- BaPt2In (P63/mmc), (10-10) face, 12.0 Å thick layer: r²SCAN E_vac − E_F 3.46 eV